Simulation summary

calcite-type MnCO₃ / HSE / calculated smallest direct gap: 5.453 eV / largest spin moment on one atom: 4.611 μB; vs experiment: ordered moment = 5 μB (calcite, for Mn)
KAg3CdC6N6 (space group P312) / GW (G₀W₀@HSE06) / calculated smallest direct gap: 5.377 eV
cubic Mg₂Ge / HSE / calculated smallest direct gap: 1.797 eV; vs experiment: smallest direct gap = 1.6 eV (fluorite, Γ15 to Γ1 transition, from optical spectra)
FrMnAs (space group P4/nmm) / HSE / calculated smallest direct gap: 0.385 eV / largest spin moment on one atom: 4.161 μB